{"formula": "WV2", "sg": "I4/mmm", "xc": "HISS", "electronic density of states near the Fermi level (within about 0.4 eV) [states/eV per atom]": 0.971}
{"formula": "NiMnN2", "sg": "I-42d", "case": "iron atom occupying a nickel lattice site, on 1 of 8 sublattice sites", "xc": "hybrid DFT (HSE06)", "electronic density of states near the Fermi level (within about 0.4 eV) [states/eV per atom]": 0.450}